Simulation summary

r2SCAN gives the (111) facet of spinel CuTi2S4 (terminated by Cu over 4 S) an E_vac − EF of 5.49 eV.
r2SCAN predicts that the (111) facet of double perovskite La2NiRuO6 (terminated by 4 O over O, from the bulk band edges) has a conduction band minimum below the vacuum level of 4.28 eV.
r2SCAN gives the (100) facet of sulvanite-type Cu3TaS4 (terminated by a half layer of Cu over 2 S) a surface energy of 0.49 J m-2.
r²SCAN with HSE06 band edges gives the Ga_Si defect in orthorhombic Ru2Si3 (8d site (0.13, 0.4, 0.4), growth conditions most favorable to the defect) a defect formation energy at the valence band maximum (q = 0) of 0.69 eV and a defect formation energy at the valence band maximum (q = -1) of 0.69 eV.
r²SCAN+rVV10 with HSE06 band edges gives the N_Te defect in ordered Ba0.5Ca0.5Te2 (P4/nbm) an ε(0/-) − Ev of 0.03 eV and an Ec − ε(0/-) of 0.82 eV.
r²SCAN with HSE06 band edges predicts that the Sn_In defect in In6WO12 (R-3) (growth conditions most conducive to defect formation) (remark: further charges may be stable) has a ΔHf (EF = E_VBM + Eg/2) of -1.08 eV.
r2SCAN gives the (110) surface of Ti3VC2 (Imma) (ending in C over Ti) an E_vac − EF of 4.50 eV.
HSE06 predicts that the (001) facet of C9H7AgBF4N7 (P21/m) (terminated by 2 F over B, from the bulk band edges) has a VBM depth below vacuum of 7.18 eV.
r²SCAN+rVV10 predicts that tetragonal CoSe (P4/nmm) has a magnetic moment per atom of 0.00 Bohr magnetons per atom.
r2SCAN predicts that the (201) facet of V2MoO8 (C2/m) (terminated by a half layer of MoO over O) has an E_vac − EF of 6.60 eV.
r2SCAN predicts that the (0001) facet of europium-intercalated graphite (EuC6) (terminated by Eu over 6 C) has an E_vac − EF of 2.88 eV.
r2SCAN gives the (001) facet of La2Pd3AlSi4 (P-4m2) (terminated by Pd over 2 Si) an E_vac − EF of 4.60 eV.